Computed values

r²SCAN-D4//ωB97X-D3(BJ) run on O-loss channel forming PbF⁻ in DEA to gaseous PbOF (remark: not checked against measurements) finished: 0 K thermochemical threshold energy = 1.82 eV
HSE06 on r²SCAN geometries run on amorphous indium gallium zinc oxide with an atomic ratio of In:Ga:Zn = 2:2:1, In atom (bonded to 6 O; 3.49 Å from the defect) at interstitial H (charge +1; as a hydroxyl; nearest metals Zn at 2.4 Å, In at 2.6 Å, In at 2.7 Å, Zn at 2.8 Å and Ga at 2.9 Å) (remark: such values missed their lab check, which had only other elements; a learned potential made the glass) finished: ¹¹⁵In NQCC (C_Q) = -173 MHz
rev-vdW-DF2//r²SCAN+rVV10 run on 2×1-reconstructed Si(001) with all other surface sites terminated by Cl, reaction SiHCl(g) → SiHCl* (addition to dangling bonds; the Si atom bridges the two sites) at the two atoms of one dimer (bare Si and bare Si), 2.36 nm² cell (remark: not checked against measurements) finished: final-state energy referenced to the separated reactants = -2.99 eV
r²SCAN+rVV10//rev-vdW-DF2 run on adsorbate layer of NH on TaSi2(10-12) with Si termination, 1.53 nm² cell (remark: not checked against measurements; the surface itself rearranges; lies above a mixture of thinner and denser layers in rev-vdW-DF2) finished: mean formation energy per adsorbate at 7.9 per nm², against NH3(g) and H2(g) = -0.70 eV
PBE0-D3(BJ)//ωB97X-D3(BJ) run on gas-phase dissociation ZnEt(NHtBu) → ZnEt + NHtBu (remark: not checked against measurements) finished: bond dissociation energy at 0 K = 3.15 eV
rev-vdW-DF2 run on hydroxylated m-HfO2(-111) with 2.3 terminal and 2.3 bridging OH groups per nm², band of the Si-O stretch of O bonded to Hf and Si (one mode per cell) at the reacting site after the step O-H* + SiMe2(NMe2)2 → O-SiMe2(NMe2)* + HNMe2, 1.3 nm² cell (remark: the product may have lower forms) finished: bond length averaged over the stretching bonds = 1.642 angstrom
RPBE//rev-vdW-DF2 run on 1,3-CHD_ads → cyclo[CCHCH2CH2CHCH]_ads + H_ads on the (0001) facet of Co, chd: 1,3-cyclohexadiene finished: transition-state energy relative to the adsorbed reactant = 0.68 eV, saddle-point energy with respect to the gaseous reactant = 0.70 eV
DFT (LDA) run on HfO2 (polar orthorhombic, Pca2_1) with Ca on 3.12% of cation sites and O-site vacancies of which 1.56% of O sites are compensating and 1.56% uncompensated, stress-free, one quasi-random Hf31CaO62 cell, uniform polarization reversal through the tetragonal structure (remark: not checked against measurements) finished: ΔE_sw (switching barrier) = 67.1 meV per formula unit, energy of the switched state referenced to the as-built state, dopants staying on the same sites = 24.8 meV per formula unit, spontaneous polarisation along c, taken as half the switched charge = 52.3 μC/cm²